Calculated properties

Formula  Space group  Case  Method  Remark  Result
N vacancy near the interface of SiO2 on the polar faces of Al0.25Ga0.75N  -  0.7 Å into the Al0.25Ga0.75N from interface 2, the N face, (000-1), of Al0.25Ga0.75N against SiO2, total charge +1, reaction: among the atoms of the N vacancy + H2, a step that breaks Al-H, Ga-H, Ga-H and Si-H and forms Al-H, Ga-H, Ga-H and Si-H  r2SCAN + transition-state theory with a kT/h prefactor  one path at one site in one model; a more direct path may be much lower; not checked against measurements  order of magnitude, log10(k/s⁻¹), of the forward rate with zero-point vibrational energy correction at 125 °C -22.3; order of magnitude, log10(k/s⁻¹), of the forward rate with zero-point vibrational energy correction at 400 °C -7.7; zero-point-corrected log10 of the reverse reaction rate in s⁻¹ at 125 °C -22.3; zero-point-corrected log10 of the reverse reaction rate in s⁻¹ at 400 °C -7.7
V_O+2H complex in a-InGaZnO (In:Ga:Zn = 1:1:2)  -  mean value over the sites  DFT-r2SCAN  a learned potential made the glass; not checked against measurements  ΔE_fill per H from H2 gas, empty vacancy q = +2, filled vacancy q = 0, EF at CBM (negative = energetically favourable) 0.09 eV
β-Si3N4(0001) surface with 6.0 OH groups and 6.0 NH groups per nm²  -  etch step (*N)2SiF2 + HF(g) + H2O(g) → (*N)SiF3 + *NH + H2O(g) (HF breaking the Si-N back bond, with H2O as the proton's relay; once the site has reacted with 1 HF; the site also has a dative bond to *NH2), A_cell = 1.50 nm²  HSE06-D3(BJ)//r2SCAN+rVV10  one edge is a state of the slab's back; the surface is metastable, as it has a lower form  computed thin-slab energy gap before the reaction step, taking surface states into account 5.03 eV; position of the slab's highest filled level prior to reaction, with the vacuum level set to zero -7.04 eV; E_LUMO − E_vac of the slab before reaction -2.01 eV; computed thin-slab E_gap incl. surface states after reaction and desorption of any volatile product 5.03 eV; E_HOMO of the reacted slab (E_vac = 0, any gas product removed) -6.85 eV; E_LUMO − E_vac of the slab (after the step, any gaseous product desorbed) -1.82 eV
(10-10) surface of AlN, otherwise clean  -  reaction NH3(g) + Cl* → NH2* + HCl(g) (exchange with a surface group; the molecule's H atom bonds to the surface group's Cl atom, and the rest of the molecule stays on the surface) at a surface Al atom, with H bonded to a neighboring N, cell area 1.23 nm²  HSE06-D3(BJ)//r2SCAN+rVV10  not checked against measurements; a higher saddle may lie on the way; the barrier may be largely the molecule's release from another site  intrinsic activation energy (adsorbed state to transition state) 3.10 eV; transition-state energy relative to the separated reactants 0.91 eV; reverse activation energy relative to the adsorbed products 0.28 eV; overall energy barrier including desorption (largest rise from any state to a subsequent one) 3.66 eV
one Sn atom on suspended single-layer 1H-MoTe2 containing one Mo vacancy  -  -  rev-vdW-DF2 on r2SCAN+rVV10 geometries  the same calculation in r2SCAN+rVV10 missed its lab check  binding strength at the deepest site, measured from the isolated atom (positive if bound) 4.00 eV; penetration transition-state energy vs. free atom -2.18 eV; most favourable site energy, adatom on the perfect sheet taken as zero -2.82 eV; energy of the penetration transition state referenced to the adatom on the pristine sheet -1.00 eV
Ta(NH3)F5* → TaF5* + NH3* on the N-terminated ε-TaN(10-11) surface  -  -  harmonic transition-state theory on r2SCAN+rVV10//rev-vdW-DF2  the same calculation in rev-vdW-DF2 missed its lab check on barriers  base-10 logarithm of the forward reaction rate constant in s⁻¹ at 200 °C 5.1; base-10 logarithm of the forward reaction rate constant in s⁻¹ at 300 °C 6.8; base-10 logarithm of the forward reaction rate constant in s⁻¹ at 400 °C 8.0; log10(k_rev/s⁻¹) at 300 °C, per site at unit coverages 1.6
wurtzite ZnO  P63mc  Cu on Zn's site next to Li on Zn's site, charge -1, spin 1/2, about Cs symmetry, nucleus: O with 3 Zn at 1.95 to 1.96 Å and 1 Cu at 2.00 Å, 2.0 Å from the atom with the most spin  DD-PBE0 on HSE06 geometries  -  ¹⁷O isotropic hyperfine coupling constant -1.24 MHz; ¹⁷O anisotropic hfi parameter (A∥ − a)/2 -3.65 MHz; net spin within the atom's Voronoi cell 0.018 electrons
Hf1 O4 Zr1  Pc  Au substitutional on Hf, total magnetization (μB): 0 for q = -1, 1 for q = -2  HISS  such values missed their lab check  photoluminescence linewidth at 0 K for recombination of a conduction-band electron with the defect in charge state -1 0.69 eV